ZrO(NO3)2 (zirconyl nitrate) in P-31c by r2SCAN+rVV10 => magnetic moment 0.00 μB/atom